{"formula": "YLaSb", "sg": "P4/nmm", "xc": "DFT-PBEsol", "density of states within about 0.4 eV of the Fermi level [states/eV per atom]": 1.142, "highest zone-centre vibration of the computed cell [cm⁻¹]": 178.8}
{"formula": "MgPb2S2Se", "sg": "P-3m1", "xc": "DFT-PBEsol", "remark": "doubtful: the gap is so narrow that the bands may be inverted", "hole mass (harmonic mean over directions) [m_e]": 0.233}
{"formula": "CsC2O2", "sg": "C2/m", "case": "ε_[010] = +2.4%, uniaxial", "xc": "GLLB-SC", "calculated smallest direct gap [eV]": 4.678}
{"formula": "AlFe4VSi2", "sg": "R-3m", "case": "(10-10) biaxial strain, ε = -2.25%", "xc": "DFT (r2SCAN)", "energy relative to the unstrained cell [meV/atom]": 19.90, "mean in-plane stress, positive in tension [GPa]": -13.80}